Computed values

Crystal; Case; Method; Remark; Result
(111) surface of silicon with every outermost atom terminated by a single hydrogen atom; etch step (*Si)SiF3 + HCl(g) → *SiH + SiClF3(g) (HCl breaking the last Si-Si back bond), 1.15 nm² surface cell; r2SCAN+rVV10; -; "zero-point correction to the activation barrier (from the adsorbed state) -0.05 eV; zero-point correction to the transition-state energy (relative to the separated reactants) -0.02 eV; zero-point correction to the adsorption energy before reaction 0.03 eV; zero-point correction to the reaction energy (from the separated reactants to the separated products) 0.05 eV"
β-Si3N4(0001) with 6.0 OH and 6.0 NH per nm²; reaction O-H* + HfCl4 → O-HfCl3* + HCl (first ligand exchange), 1.50 nm² cell; r2SCAN+rVV10; -; "zero-point correction to the activation barrier (from the adsorbed state) -0.01 eV; zero-point correction to the transition-state energy (relative to the separated reactants) 0.00 eV; zero-point correction to the adsorption energy before reaction 0.01 eV; zero-point correction to the reaction energy (from the separated reactants to the separated products) -0.14 eV"
α-cristobalite SiO2(101) with 4.9 ≡Si-OH per nm² (one OH per surface Si bearing it); "etch step (*O)SiF3 + HF(g) → *OH + SiF4(g) (HF breaking the last Si-O back bond, with a neighbouring group of the surface as the proton's relay; once the site has reacted with 2 HF), 1.63 nm² surface cell"; r2SCAN+rVV10; -; "zero-point correction to the activation barrier (from the adsorbed state) 0.02 eV; zero-point correction to the transition-state energy (relative to the separated reactants) 0.10 eV; zero-point correction to the adsorption energy before reaction 0.07 eV; zero-point correction to the reaction energy (from the separated reactants to the separated products) 0.07 eV"
Si0.5Ge0.5(100)-(2×1), with one H on each dimer atom; etch step (*Ge)(*GeH)(*Si)SiH + HF(g) → (*Ge)(*Si)SiHF + *GeH2 (HF breaking the Si-Ge dimer bond), at a site where one Si atom starts bonded to H at 1.49, Si at 2.36, Ge at 2.40, Ge at 2.45 Å, 1.22 nm² cell; r2SCAN+rVV10; one random arrangement of the alloy; "zero-point correction to the activation barrier (from the adsorbed state) -0.06 eV; zero-point correction to the transition-state energy (relative to the separated reactants) -0.02 eV; zero-point correction to the adsorption energy before reaction 0.04 eV; zero-point correction to the reaction energy (from the separated reactants to the product) 0.03 eV"
hydroxylated wurtzite ZnO(0001), with 5.6 bridging OH per nm²; reaction O-H* + Sn(iPr)(NMe2)3 → O-Sn(iPr)(NMe2)2* + HNMe2 (first ligand exchange), 1.08 nm² cell; r2SCAN+rVV10; the polar slab has an unscreened field; "zero-point correction to the activation barrier (from the adsorbed state) -0.11 eV; zero-point correction to the transition-state energy (relative to the separated reactants) -0.06 eV; zero-point correction to the adsorption energy before reaction 0.05 eV; zero-point correction to the reaction energy (from the separated reactants to the separated products) 0.08 eV"
Ru(0001) with a 0.25 ML p(2×2) O overlayer in hcp hollow sites; reaction MoO2Cl2 → MoO2Cl* + Cl* (dissociative adsorption), 1.01 nm² surface cell; r2SCAN+rVV10; the path was followed in a higher electronic state; "zero-point correction to the activation barrier (from the adsorbed state) -0.01 eV; zero-point correction to the adsorption energy before reaction -0.01 eV"
hydroxylated β-Ga2O3(010) with a terminal-OH coverage of 5.8 per nm² and a bridging-OH coverage of 5.8 per nm²; reaction O-H* + InEt3 → O-InEt2* + C2H6 (first ligand exchange), 1.37 nm² surface cell; r2SCAN+rVV10; -; "zero-point correction to the activation barrier (from the adsorbed state) -0.11 eV; zero-point correction to the transition-state energy (relative to the separated reactants) -0.10 eV; zero-point correction to the adsorption energy before reaction 0.01 eV; zero-point correction to the reaction energy (from the separated reactants to the separated products) -0.01 eV"
Co(0001) clean surface; "reaction Ru(dmbd)(CO)3 → Ru(dmbd)(CO)2* + CO* (dissociative adsorption; dmbd = 2,3-dimethylbutadiene), 0.84 nm² surface cell"; r2SCAN+rVV10; -; "zero-point correction to the activation barrier (from the adsorbed state) -0.01 eV; zero-point correction to the transition-state energy (relative to the separated reactants) -0.05 eV; zero-point correction to the adsorption energy before reaction -0.04 eV; zero-point correction to the reaction energy (from the separated reactants to the product) -0.04 eV"
bare monoclinic ZrO2(-111); "etch step *Zr + *OH + HCl(g) → *Zr-Cl + H2O(g) (HCl turning OH into H2O; once the site has reacted with 1 HCl), 1.33 nm² cell"; r2SCAN+rVV10; -; "zero-point correction to the activation barrier (from the adsorbed state) -0.01 eV; zero-point correction to the transition-state energy (relative to the separated reactants) 0.05 eV; zero-point correction to the adsorption energy before reaction 0.06 eV"
otherwise H-covered AlN(0001); "reaction Mg(C5H5)2(g) + NH2* → NH(MgC5H5)* + C5H6(g) (exchange with a surface group; the two bonds swap partners) at a surface Al atom, H on three top atoms in four, a neighbouring Al bears H, 1.00 nm² cell"; r2SCAN+rVV10; the surface rearranged as it relaxed; "zero-point correction to the activation barrier (from an intermediate) -0.16 eV; zero-point correction to the transition-state energy (relative to the separated reactants) -0.16 eV; zero-point correction to the adsorption energy before reaction 0.02 eV; zero-point correction to the reaction energy (from the separated reactants to the separated products) -0.08 eV"
4H-SiC(0001), with one F on each top Si atom; etch step (*C)3SiF + HF(g) → (*C)2SiF2 + *CH (HF breaking the Si-C back bond), 0.98 nm² cell; r2SCAN+rVV10; on the hexagonally stacked one of this polytype's two terraces; "zero-point correction to the activation barrier (from the adsorbed state) -0.04 eV; zero-point correction to the transition-state energy (relative to the separated reactants) -0.02 eV; zero-point correction to the adsorption energy before reaction 0.02 eV; zero-point correction to the reaction energy (from the separated reactants to the product) 0.12 eV"
otherwise clean Ge(001)-2×1; "reaction BCl2* → BCl* + Cl* (decomposition of an adsorbed fragment; the group's Cl moves to a surface Ge atom that is two bonds from its site, and its B atom bonds to a surface Ge atom that is two bonds from its site) at the two atoms of one dimer (Ge-BCl2 and Ge-Cl), 2.56 nm² cell"; r2SCAN+rVV10; -; "zero-point correction to the activation barrier -0.03 eV; zero-point correction to the reaction energy -0.03 eV"